Simulation summary

With PET-OMAD-S (machine-learned potential), we obtain for AlGaTeSe4 (space group I-4) a shear modulus (Hill average) of 22.54 GPa, a Young's modulus (Hill average) of 51.31 GPa, a highest zone-centre vibration of the computed cell of 364.5 cm⁻¹, an energy of mixing from Al2TeSe4 and Ga2TeSe4 in the I4/m structure of 0.071 meV/atom, a Poisson's ratio (Hill average) of 0.138 and a longitudinal speed of sound in a polycrystal of 3.241 km/s.
With MS-B86bl, we obtain for a neutral zinc-on-tellurium antisite (site 3 of 3) in ordered ZnS0.25Te0.75 (space group R3m) (32-atom supercell) a calculated gap between filled and empty levels of 0.000 eV.
Calculations on Sr4MnSnO8 (space group P4/mmm) with PBEsol+DMFT (remark: not the ground state) yield a largest lasting moment of a d shell in the paramagnet of 2.985 μB and a largest instantaneous moment of a d shell of 3.188 μB.
Calculations on K2HfZrO6 (space group Cm) with r2SCAN+rVV10 (remark: doubtful: it includes the strain energy of another functional's geometry) yield a formation energy of -2.86 eV/atom.